Q: What does r²SCAN+rVV10 give for orthorhombic CoSCl in No. 59?
A: The ΔE_f is -0.71 eV per atom.

Q: What does r²SCAN+U give for rhombohedral Fe(H2PO4)3 in No. 167?
A: The ΔE_f is -1.81 eV per atom.
As measured, Fe(H2PO4)3 (phase not stated) has a formation enthalpy of -1.8256 eV/atom (298 K).

Q: What does r²SCAN+rVV10 give for Sn3As2S6 in P-3?
A: The ΔE_f is -0.27 eV per atom.

Q: What does r2SCAN meta-GGA give for Fr2KLaF6 in Fm-3m?
A: The ΔE_f is -3.50 eV per atom.

Q: What does r²SCAN+rVV10 give for GdScCl6 in C2?
A: The ΔE_f is -2.56 eV per atom.

Task: estimate the r2SCAN meta-GGA result for hexagonal SrZnSi in No. 187.
Answer: ΔE_f -0.49 eV per atom

Task: estimate the r²SCAN+rVV10 result for Cs2PbGeBr6 in Fm-3m.
Answer: ΔE_f -1.34 eV per atom

Q: What does r²SCAN+rVV10 give for trigonal CsMgRhCl6 in No. 149?
A: The ΔE_f is -1.68 eV per atom.

Q: What does r2SCAN meta-GGA give for tetragonal ZrSnO4 in No. 88?
A: The ΔE_f is -2.72 eV per atom.

Q: What does r²SCAN+U+rVV10 give for rhombohedral NiBrF2 in No. 166?
A: The ΔE_f is -1.50 eV per atom.

Q: What does r2SCAN meta-GGA give for MgCu5 in C2/m?
A: The ΔE_f is -0.01 eV per atom.

Q: What does r²SCAN+rVV10 give for triclinic C24H22I6S6 in No. 2?
A: The ΔE_f is 0.01 eV per atom.

Task: estimate the r2SCAN meta-GGA result for orthorhombic CaSbO2At in No. 63.
Answer: ΔE_f -1.93 eV per atom

Q: What does r2SCAN meta-GGA give for orthorhombic Fe5Co3 in No. 47?
A: The ΔE_f is -0.18 eV per atom.

Q: What does r²SCAN+rVV10 give for monoclinic TlPb2YCl8 in No. 10?
A: The ΔE_f is -1.78 eV per atom.

Task: estimate the r²SCAN+rVV10 result for monoclinic C15H20N2O2 in No. 5.
Answer: ΔE_f -0.18 eV per atom